Computed values

Cu3MgH [Pm-3m] / DFT (r2SCAN) / magnetization M: 0.00 μ_B/atom